Computed values

Crystal	Space group	Case	Method	Lattice constant a [Å]	Mean distance from the doped site to its 6 nearest neighbours [Å]	Change in volume per atom [%]
ordered Hf0.75Zr0.25N	No. 221	Sn atom occupying a Zr lattice site, 1 in 4	PBE	4.578	2.299	1.326